crystal	symmetry	case	method	remark	result
cobalt metal	P63/mmc	uniaxial strain ⊥ (11-20), zero transverse strain	PBEsol	past the first instability in PBEsol	magnetic moment (per 2-atom cell, at 30% tensile strain) 3.66 μB; magnetic moment (per 2-atom cell, at 33% tensile strain) 3.69 μB; magnetic moment (per 2-atom cell, at 36% tensile strain) 3.72 μB; magnetic moment (per 2-atom cell, at 39% tensile strain) 3.74 μB; magnetic moment (per 2-atom cell, at 42% tensile strain) 3.75 μB; magnetic moment (per 2-atom cell, at 45% tensile strain) 3.77 μB
copper	Fm-3m	ordered alloy with Cr substituting for 1 of 16 Cu atoms, Cu15Cr (neutral, Im-3m), loaded in tension along [110] with the transverse and shear stresses relaxed	r2SCAN	-	magnetic moment (per 16-atom cell, at 8.1% tensile strain) 4.18 μB; magnetic moment (per 16-atom cell, at 8.8% tensile strain) 4.18 μB; magnetic moment (per 16-atom cell, at 10% tensile strain) 4.18 μB